Calculated properties

* V₄CoNi₄ in I4/mmm, tetragonal: r2SCAN meta-GGA atomic volume 11.5 A^3/atom